H interstitial in amorphous In-Si-Zn-O (In:Si:Zn = 3:1:2) (145-atom sample no. 4, Fermi level at the conduction band minimum, against ½H2) was studied in HSE (remark: a learned potential made the glass; not checked against measurements; includes a lasting rearrangement of the glass), where its minimum formation energy across sites in the -1 charge state (O–H configuration with two electrons trapped nearby) equals 0.05 eV.

a-In-Hf-O (In:Hf = 5:1) containing an H_i defect (mean over samples, Fermi level at the conduction band minimum, against ½H2) was studied in DD-PBE0 (remark: a learned potential made the glass; not checked against measurements), where its defect formation energy at the lowest-energy site, q = +1 equals -0.80 eV and its E_form at the most stable site (q = -1, hydride only for q = -1) equals 0.57 eV.